Calculated properties

HSE06 hybrid DFT gives the (010) face of monoclinic BaCuSi2P3 [P21/m, #11] (top layer BaCuP, then SiP, from the bulk band edges) a conduction band minimum below the vacuum level of 2.78 eV. HSE06 hybrid DFT gives the (110) face of monoclinic Sr3Fe2O8 [C2/m, #12] (top layer a half-occupied layer of Sr, then Sr and O, from the bulk band edges) a conduction band minimum below the vacuum level of 3.05 eV.